- an O vacancy near the interface of amorphous Al2O3 on amorphous In3GaZn2O8, 1.1 Å into the amorphous In3GaZn2O8 from interface 1, at a site bonded to 1 Ga + 1 In + 1 Zn: HISS (remark: one site in one model; one charge is only metastable; the glass itself may hold the carrier; includes a wider rearrangement of the stack; not converged with the cell's size; a lower structure may be missing; the same calculation in HSE06 missed its lab check) transition level above valence band of amorphous In3GaZn2O8 (+2/+1) 3.87 eV, transition level above valence band of amorphous In3GaZn2O8 (+2/0) 3.60 eV